Computed values

Au1 In2 Ni3 (P-6m2, No. 187), neutral antisite gold on the indium sublattice (Au_In) (9-fold site), relative to the pure elements, supercell of 36 atoms
functional: DFT-PBEsol
formation energy: 1.24 eV

S6 Ti1 Zr2 (P-3m1, No. 164), neutral sulfur vacancy (V_S) (site 1 of 3), supercell of 36 atoms
functional: r2SCAN+D3(BJ)
mean radial displacement of the defect's first coordination shell (positive outward): 0.290 Å
displacement d_max of the most displaced host atom: 0.295 Å

Ga1 Ge1 Ir2 La1(100) surface (P4/nmm, No. 129), 8.4 Å thick film
functional: DFT-PBEsol
work function Φ: 3.94 eV

Pt3NiSe8 (R-3m), P substituting for Se (next to 3 Pt), 1 in 32
functional: DFT (r2SCAN)
near-Fermi-level density of states (DOS, window half-width ≈ 0.4 eV): 0.230 states/eV per atom

C1 N3 Ti6 V2 (Cm, No. 8), lead replacing titanium (Pb_Ti) (site 1 of 6), 1-in-18 replacement
functional: HISS
near-Fermi-level density of states (DOS, window half-width ≈ 0.4 eV): 0.385 states/eV per atom

C1 Hf1 In1 Nb1 (P-3m1, No. 164), neutral native niobium interstitial (Nb_i), relative to the pure elements, supercell of 32 atoms
functional: rev-vdW-DF2
remark: doubtful: it includes the strain energy of another functional's geometry
formation energy: 5.65 eV

Al3 Mn1 (I4/mmm, No. 139), zinc replacing aluminum (Zn_Al) (site 1 of 2), 1-in-27 replacement
functional: hybrid DFT (HSE06)
remark: doubtful: it includes the strain energy of another functional's geometry
substitution energy: 0.29 eV

CeMo2CSi2 (P4/mmm), Ga substituting for Si, 1 in 8
functional: r2SCAN+D3(BJ)-ATM
substitution energy: 0.37 eV

RuPtNi2 (P4/mmm), (110) surface, 5.6 Å film
functional: WC
remark: doubtful: it includes the strain energy of another functional's geometry
surface energy per unit area: 2.92 J/m2

Ba2 Sb2 Sr1(10-11) surface (P-3m1, No. 164), 12.3 Å thick film
functional: DFT (r2SCAN)
valence band maximum below the vacuum level: 2.74 eV

γ′-gallium selenide, 2D sheet, N = 2 layers
functional: TASK
calculated E_g^dir: 2.629 eV
experimental value: bulk GaSe (phase not stated): smallest direct gap = 2.02 eV (single crystal, 298 K)

O8 Sr2 Ti3 (C2/m, No. 12), indium replacing titanium (In_Ti) (site 2 of 2), 1-in-6 replacement
functional: DFT (r2SCAN)
calculated largest energy gap near the Fermi level: 2.311 eV
calculated energy separation between the highest filled and lowest empty states: 0.900 eV